Simulation summary

Task: estimate the r²SCAN result for Sn2CGe (space group P6_3mc) ((10-10) biaxial strain, ε = -3.6%) (remark: without LO-TO splitting).
Answer: highest Γ-point phonon frequency 587 cm-1

Task: estimate the PBEsol result for Y5In (space group P4/mmm) (remark: without LO-TO splitting).
Answer: highest Γ-point phonon frequency 149 cm-1

Task: estimate the HSE06 result for LaYRhPd (space group Amm2).
Answer: DOS near E_F (about ±0.2 eV) 0.543 states/eV per atom and avg. Fermi velocity v_F 4.806 10⁵ m/s

Q: What does PET-OMat-S (machine-learned potential) give for Ga3AsSb2 (space group Cmc21)?
A: The enthalpy of formation is -0.19 eV/atom.

Q: What does PBEsol give for Cd3HgS2Te2 (space group R3m)?
A: The min. optical phonon freq. at Γ (imag. as negative) is 19.34 cm-1 and the basal-plane (⊥ c) lattice thermal conductivity at T = 300 K is 1.547 W/m-K.

Q: What does DD-r2SCANH give for In2SeCl4 (space group I4/mmm)?
A: The theoretical minimum direct energy gap is 3.635 eV.

Task: estimate the TPSS result for RuTi2 (space group I4/mmm).
Answer: theoretical E_g 0.00 eV

Task: estimate the optB88-vdW result for Cu2Al (space group I4/mmm).
Answer: mean atomic volume 13.0 Å^3/atom

Q: What does r²SCAN give for Ba5Se4Te (space group I4/m)?
A: The hole effective mass (harmonic mean over directions) is 0.519 m0.

Task: estimate the PBEsol result for CdHg3Sn4S4 (space group Cm).
Answer: theoretical E_g 0.00 eV

Task: estimate the HSE06 result for BaW2S6 (space group C2/m).
Answer: average distance from the S site to its 2 nearest neighbors 2.394 Å

Task: estimate the r²SCAN result for CsRbLi2Zn2O4 (space group C222) (uniaxial [001] strain of +2%, laterally clamped).
Answer: static dielectric constant ε_0 14.2

Task: estimate the PET-OMAD-S (machine-learned potential) result for Zr2Al (space group I4/mmm).
Answer: enthalpy of formation -0.30 eV/atom

Task: estimate the r²SCAN result for V5Fe3 (space group Cmmm) (remark: doubtful).
Answer: magnetization M 0.24 μ_B/atom

Q: What does r²SCAN give for SrAuBi (space group P-6m2)?
A: The min. optical phonon freq. at Γ (imag. as negative) is -25.33 cm-1.

Task: estimate the PET-OMat-S (machine-learned potential) result for Al2BP3 (space group P3m1) (at 4.5 GPa).
Answer: κ_l,avg (300 K) 35.83 W/m-K, basal-plane (⊥ c) lattice thermal conductivity at T = 300 K 37.94 W/m-K, phonon thermal conductivity along the c-axis at 300 K 31.60 W/m-K and Tr(κ_L)/3 at 300 K with zero isotopic mass variance 36.00 W/m-K